First-principles data

formula	space group	method	incompressibility [GPa]
CoVAsO$_{6}$	P-31c, No. 163	r2SCAN+U	159
BaAu$_{2}$SnSeS$_{3}$	P1, No. 1	r2SCAN+rVV10	34
Sr$_{3}$VSi$_{2}$O$_{8}$	P-3m1, No. 164	r2SCAN+U	110
AuGaAl	P4/nmm, No. 129	DFT-r2SCAN	101
LaHfPt$_{2}$Al	I-4m2, No. 119	DFT-r2SCAN	126
Ca$_{4}$RhAg$_{3}$	R-3m, No. 166	DFT-r2SCAN	47
Ta$_{5}$Pd$_{2}$	I4/mmm, No. 139	DFT-r2SCAN	210
Ba$_{2}$EuCl$_{7}$	P2$_{1}$/c, No. 14	r2SCAN+rVV10	34
C$_{2}$H$_{10}$Ce$_{2}$F$_{10}$N$_{2}$	C2/c, No. 15	r2SCAN+rVV10	57
HgC$_{2}$NH$_{2}$I$_{2}$	P-1, No. 2	r2SCAN+rVV10	10
LaSc2P3	P-3m1	DFT-r2SCAN	90
Y$_{6}$IrSe$_{5}$	C2/m, No. 12	DFT-r2SCAN	64
Ca2ScHfSb4	P2/m	r2SCAN+rVV10	58
CaNi	R-3m, No. 166	r2SCAN+rVV10	35
Ca3CuSi3	C2/m	DFT-r2SCAN	57
Ni$_{2}$CuAuZn$_{4}$	R-3m, No. 166	DFT-r2SCAN	152
CuPO3F	P-1	DFT-r2SCAN	35
YHf$_{4}$Ru$_{5}$	P4/mmm, No. 123	DFT-r2SCAN	185
BaAgAu$_{2}$Zn$_{2}$	P-3m1, No. 164	DFT-r2SCAN	66
TaIrSe$_{4}$	Cm, No. 8	r2SCAN+rVV10	46
Nb$_{2}$CoPt$_{5}$	Amm2, No. 38	DFT-r2SCAN	255
Cr$_{2}$ZrTe$_{4}$	C2/m, No. 12	r2SCAN+rVV10	56
NaHF$_{2}$	Pnnm, No. 58	DFT-r2SCAN	37
NiAs-type NiBi	P6$_{3}$/mmc, No. 194	DFT-r2SCAN	102